DFT results

At the LDA level, CaAlF6 (space group Fm-3m, #225) shows an average DOS within approximately ±0.4 eV of the Fermi level of 1.040 states/eV per atom. According to DD-RSH-CAM, Al2BAs3 (space group Imm2, #44) has a calculated largest spacing between adjacent energy levels near the Fermi level of 1.427 eV and a calculated energy of the lowest unoccupied state relative to the highest occupied state of 1.427 eV. According to PBEsol, a selenium dopant on a bromine site in ThPo2Br2 (space group C2/m, #12) (site fraction 1/12) has an energy of substitution of 1.1 eV. According to MACE-MPA-0 (machine-learned potential), S substituting for N (next to 2 Hf, 2 Ta and 2 Zr) in HfZr3Ta2N6 (space group Cm) (1 in 18) has an energy of substitution of 2.2 eV. According to HSE06, VFe4AlSi2 (space group R-3m) has a calculated largest spacing between adjacent energy levels near the Fermi level of 1.436 eV and a calculated energy of the lowest unoccupied state relative to the highest occupied state of 1.436 eV. At the MS-PBEl level, a manganese dopant on a mercury site in zinc-blende mercury(II) telluride (site fraction 1/16) shows a total spin magnetic moment of the cell of 4.926 μ_B and a largest atomic spin magnetic moment of 4.337 μ_B. At the r2SCAN level, a neutral Se interstitial in NaCr5Se8 (space group C2/m) (28-atom cell) (remark: doubtful: the cells may differ in a second way, such as a distortion that only some of them made, so their differences needn't come from the stated change) shows a largest atomic shift in the host crystal of 1.079 Å. According to r2SCAN, AuZnGe (space group F-43m, #216) has a volume per atom of 19 A^3/atom. At the r2SCAN level, Zr6Co6LiNi2 (space group Immm) shows an average DOS within approximately ±0.4 eV of the Fermi level of 0.937 states/eV per atom and a mixing energy relative to Zr2Co2Li and Zr2Co2Ni in the Immm structure of -1.309 meV/atom. According to optPBE-vdW, a (110)-oriented surface of MnFeAl2 (space group Fm-3m, #225) (6.1 Å thick) has an average DOS within approximately ±0.2 eV of the Fermi level of 0.878 states/eV per atom, an electron spin polarization in an energy window around EF of -49.11 % and a largest atomic spin magnetic moment of 2.973 μ_B. According to MGGAC, a neutral Li-on-Ru antisite in LiCa2RuO6 (space group P21/c) (40-atom cell) has an average DOS within approximately ±0.4 eV of the Fermi level of 0.325 states/eV per atom, an electron spin polarization in an energy window around EF of 25.07 %, a total spin magnetic moment of the cell of 0.993 μ_B and a largest atomic spin magnetic moment of 0.684 μ_B. At the PBEsol level, a germanium dopant on an indium site (site 1 of 4) in In2AlAs3 (space group P1, #1) (site fraction 1/12) shows a calculated energy of the lowest unoccupied state relative to the highest occupied state of 0.000 eV. According to optPBE-vdW, TiMoCo6 (space group Pmm2) has a total magnetic moment per atom of 0.6 μB per atom. At the r2SCAN level, a silicon dopant on an arsenic site in Fe3As (space group Pm-3n, #223) (site fraction 1/8) shows an average DOS within approximately ±0.4 eV of the Fermi level of 0.512 states/eV per atom, an electron spin polarization in an energy window around EF of -39.99 % and a largest atomic spin magnetic moment of 2.766 μ_B. According to r2SCAN, a neutral manganese antisite on the molybdenum site in MoMn2Al (space group Fm-3m, #225) (32-atom supercell) (remark: doubtful) has an average DOS within approximately ±0.4 eV of the Fermi level of 0.506 states/eV per atom and a largest atomic spin magnetic moment of 3.527 μ_B. At the SevenNet-0 (machine-learned potential) level, Ba8Sr3CaN4Bi4 (space group I4/mmm, #139) shows a S-wave velocity of the polycrystalline material of 1.826 km/s and a θD^el of 189.0 K. According to HSE06, Zn substituting for Al in Pt2Al (space group Pnma) (1 in 8) has an average DOS within approximately ±0.4 eV of the Fermi level of 0.278 states/eV per atom. According to LDA, Sc4BiTeS2 (space group Pmmm, #47) has a calculated electronic band gap of 0.0 eV. According to HSEsol, a (11-20)-oriented surface of LaCrAs2 (space group R-3m, #166) (4.0 Å thick) has a calculated electronic band gap of 0.0 eV. At the HSE06 level, a sheet of CuBiSeTe shows a VBM depth below vacuum of 5.4 eV. According to rev-vdW-DF2, a chromium dopant on a tellurium site (6-fold site) in Te4O9 (space group R-3, #148) (site fraction 1/8) has a lattice constant a of 9.436 Å, a c lattice constant of 13.99 Å, an avg. dopant–NN distance (6 neighbors) of 1.866 Å and a ΔV_atom/V_atom of -2.027 %. At the rVV10 level, a neutral In-on-Pt antisite (site 3 of 4) in Pt9ZnIn2 (space group P4/mmm) (24-atom cell) shows an average DOS within approximately ±0.4 eV of the Fermi level of 0.592 states/eV per atom. At the HSE06 level, a zinc dopant on an aluminum site in AlSnO3 (space group P-31m, #162) (site fraction 1/6) shows a calculated largest spacing between adjacent energy levels near the Fermi level of 2.800 eV, a calculated energy of the lowest unoccupied state relative to the highest occupied state of 0.000 eV, a total spin magnetic moment of the cell of 1 μ_B and a largest atomic spin magnetic moment of 0.126 μ_B. At the r²SCAN+D3(BJ) level, a selenium dopant on a tellurium site (site 2 of 5) in Pt4S3Te5 (space group P3m1, #156) (site fraction 1/20) shows an average DOS within approximately ±0.4 eV of the Fermi level of 0.329 states/eV per atom.